{"compound": "Pb5Se2Te3", "space_group": "I4/mmm", "system": "(100) surface, 8.9 Å film", "method": "mBEEF", "computed lowest direct band-gap energy E_dir [eV]": 1.110}
{"compound": "InSb", "system": "(110)-oriented slab, about 8 Å thick, with P for the outermost Sb", "method": "r²SCAN", "E_vac − EF [eV]": 4.95}
{"compound": "In5AsSb4", "space_group": "Imm2, no. 44", "method": "HSE06", "computed lowest direct band-gap energy E_dir [eV]": 0.172}
{"compound": "HfZrV2S8", "space_group": "C2/m, no. 12", "system": "2D slab, 2 layers", "method": "rVV10", "magnetic moment per atom [μ_B/atom]": 0.17}
{"compound": "BaSrMgS2I2", "space_group": "I4mm, no. 107", "method": "PBEsol+D3", "V/N [Å³ per atom]": 29.0}
{"compound": "AgCrTe2", "space_group": "R-3m, no. 166", "method": "r²SCAN+rVV10", "V/N [Å³ per atom]": 28.2}
{"compound": "CoAuSn6", "space_group": "R-3, no. 148", "system": "iron-on-cobalt substitution (FeCo), 1 in 4", "method": "r²SCAN", "remark": "doubtful", "density of states within about 0.4 eV of the Fermi energy [states/eV per atom]": 0.473}
{"compound": "(100) YScGa surface", "space_group": "P4/nmm, no. 129", "system": "10.6 Å film", "method": "HSEsol", "computed VBM–CBM gap [eV]": 0.00}
{"compound": "(110) Hf2ZrNi surface", "space_group": "P4/mmm, no. 123", "system": "6.7 Å film", "method": "PBEsol", "surface energy γ [J m-2]": 1.89}
{"compound": "LiFeO3", "space_group": "R-3, no. 148", "system": "neutral lithium vacancy defect (VLi), 40-atom cell", "method": "r²SCAN", "net spin magnetisation per cell [μB]": 1, "maximum spin magnetic moment on a single atom [μB]": 2.444}
{"compound": "Nb4Mo3Cr", "space_group": "P4/mmm", "system": "(110) surface, 4.5 Å film", "method": "SOGGA", "E_vac − EF [eV]": 4.42}
{"compound": "Al2BP2As", "space_group": "I-4m2, no. 119", "system": "germanium-on-phosphorus substitution (GeP), 1 in 18", "method": "SOGGA", "remark": "doubtful: it includes the strain energy of another functional's geometry", "energy of substitution [eV]": 1.42}
{"compound": "La4Zn3Si5", "space_group": "P-6m2, no. 187", "method": "r²SCAN", "lattice constant a [Å]": 4.192, "cell parameter along the c axis [Å]": 17.54}
{"compound": "CoCu", "space_group": "P3m1, no. 156", "method": "AM05", "density of states within about 0.4 eV of the Fermi energy [states/eV per atom]": 0.695, "DOS spin polarization near EF [%]": -52.57, "maximum spin magnetic moment on a single atom [μB]": 1.715}
{"compound": "InGaO2", "space_group": "R-3m, no. 166", "method": "MACE-MPA-0+D3(BJ) (machine-learned potential)", "V/N [Å³ per atom]": 13.1}
{"compound": "V3CoNi2", "space_group": "P4/mmm, no. 123", "method": "PET-OMat-S (machine-learned potential)", "bulk modulus [GPa]": 200}